Calculated properties

formula, theory, result
reaction of F3Si–OH with HF and CH3OH, CCSD(T) at the basis limit, reaction barrier height ΔE‡ -0.267 eV; E_rxn -0.317 eV
O2 on the Nb(110) surface with 1/2 monolayer of preadsorbed oxygen, PET-MAD (a learned potential), O2 dissociation activation energy E_a 0.00 eV; reaction energy for dissociative O2 adsorption -10.5 eV
Σ5(210) CSL boundary in Co decorated with B at interstice no. 1, LDA (VASP), segregation energy per defect -2.39 eV; GB energy -1.33 J/m^2
O2 on the Ir(111) surface with 3/4 monolayer of preadsorbed oxygen, PET-MAD (a learned potential), O2 dissociation activation energy E_a 0.19 eV; reaction energy for dissociative O2 adsorption -1.75 eV